Calculated properties

Calculations on the lanthanum copper oxide La2Cu2O5 (space group P42/m) with r²SCAN yield a net moment of 0.0 μB per atom.

Calculations on CsRb2MoCl6 (space group Pmmn) with r2SCAN+U+rVV10 yield a net moment of 0.0 μB per atom.

With r²SCAN, we obtain for the barium ruthenium oxide Ba3Ru2O7 (space group I4/mmm) a net moment of 0.3 μB per atom.

Calculations on the neptunium rhodium silicide NpRh2Si2 (space group I4/mmm) with r²SCAN yield a net moment of 0.0 μB per atom.

With r²SCAN, we obtain for Sr4MnN4 (space group Pnma) a net moment of 0.0 μB per atom.

Calculations on the titanium manganese gallium carbide Ti2Mn4Ga3C3 (space group C2/c) with r²SCAN yield a net moment of 0.9 μB per atom.

Calculations on La6ZnSb2 (space group P-62m) with r2SCAN+rVV10 yield a net moment of 0.6 μB per atom.

With r2SCAN+U, we obtain for Sr3FeGe2O9 (space group P-3m1) a net moment of 0.3 μB per atom.

Calculations on the La-Co compound La8Co3 (space group R-3) with r²SCAN yield a net moment of 0.1 μB per atom.

With r²SCAN, we obtain for V6CoGe (space group Pm-3) a net moment of 0.0 μB per atom.

Calculations on the potassium cerium indium sulfide K3Ce2InS6 (space group C2/m) with r2SCAN+rVV10 yield a net moment of 0.0 μB per atom.

Calculations on RhUS3 (space group Pnma) with r²SCAN yield a net moment of 0.0 μB per atom.